Simulation summary

NaAg3In2 [P6mm]
functional: r2SCAN
atomic volume: 22.3 Å³/atom

Li3Ti2B6 [P-6m2, no. 187]
functional: r2SCAN
mass density: 2.55 g/cm^3
cohesion energy: 5.34 eV atom⁻¹
density of states at the Fermi level: 0.16 per eV per atom